{"formula": "amorphous InGaZnO4", "case": "Ga atom (bonded to 4 O at 1.83 to 1.93 Å) (the lower in coupling of 2 such), defect-free, quenched sample 3", "xc": "HSE06 on r2SCAN geometries", "remark": "such values missed their lab check; a learned potential made the glass", "⁷¹Ga quadrupolar coupling constant C_Q [MHz]": 11.2}
{"formula": "H-containing amorphous SiOCN (11 at.% H, simulated as Si40O40N18C10H14)", "case": "one HCl molecule, diffusion bottleneck of a single cell, in an Si7N2O5 ring, centered 1.75 Å from the closest atom of the guest-free glass, closest contact d(H–O) = 1.84 Å", "xc": "PBE0-D3(BJ) on r2SCAN+rVV10 geometries", "remark": "not checked against measurements; the glass is a bond-switching model; for the intact gas, which may also react with the glass", "overall permeation barrier along the optimal minimum-energy path (MEP) through the glass, referenced to the isolated gas species [eV]": 2.61, "bottleneck energy of the easiest diffusion path through the glass, relative to the most stable site [eV]": 3.19}
{"formula": "Mo", "sg": "Im-3m", "case": "substitutional Pt (Pt(Mo))", "xc": "PBEsol + defect scattering theory", "specific residual resistivity (dilute limit) [μΩ cm per at.%]": 6.77}
{"formula": "amorphous In-Ga-Zn oxide (In:Ga:Zn = 4:1:1)", "case": "O atom (bonded to 2 In and 1 Ga; 2.73 Å from the defect) at an O vacancy holding one H (charge -1; as H on metal; the missing O was bonded to 2 In and 1 Ga; nearest metals In at 1.7 Å, In at 1.8 Å, In at 2.1 Å, In at 3.0 Å and In at 3.6 Å)", "xc": "r²SCAN", "remark": "such values missed their lab check; a learned potential made the glass; it may ionize in a larger cell; metals trap two of the electrons, and in HSE06 such forms are almost never as stable as charge +1", "¹⁷O quadrupole coupling C_Q (eQV_zz/h) [MHz]": -3.58, "EFG asymmetry parameter η": 0.87}